Calculated properties

## ScRu3Sn2 in #164, (10-10) facet, film thickness 11.7 Å
HSE06 hybrid DFT results
calculated band gap: 0.0 eV